We ran r²SCAN+rVV10 on a Pca2_1 HfO₂ (111) slab in vacuum (2 cation layers) (polar axis c, in-plane lattice relaxed, with areas as cut, bare, faces named by its polarization as cut) (remark: not checked against measurements; the film left that phase as it relaxed, and what it became depends on the search) and found that its surface excess energy per unit area relative to the parent crystal, averaged over both sides is 1.167 J/m^2, its relative energy with the bulk monoclinic (P21/c) phase set to zero is 862.9 meV per cation and its vacuum level offset ΔE_vac (positive polar face minus negative polar face) is 0.00 eV.

When a substitutional Cu impurity at the Y site in cubic yttrium oxide (in its lowest form at each charge) is calculated with HSE06 (remark: the supercell may bias an open shell's anisotropy; not checked against measurements), the slope of the defect formation energy versus biaxial strain in the (001) plane (tensile positive) for charge state 0 is 117 meV/%, the dE_f/dε for uniaxial stress ∥ [110] (ε > 0 in tension, q = 0, min. over orientations) is 32 meV/% and the dE_f/dε for uniaxial stress ∥ [110] (ε > 0 in tension, q = 0, max. over orientations) is 62 meV/%.